{"formula": "MgTi23O40", "sg": "No. 8", "xc": "r2SCAN+U", "Ti–O nearest-neighbor distance [Å]": 1.79, "Mg–O nearest-neighbor distance [Å]": 2.00}
{"formula": "CuMn4S8", "sg": "No. 216", "xc": "DFT (r2SCAN)", "plasma energy ħω_p [eV]": 2.18, "rms electron group velocity at EF [×10⁵ m/s]": 3.22, "electrical resistivity times electron MFP [×10⁻¹⁶ Ω m²]": 34.3, "transport spin polarization [%]": 96}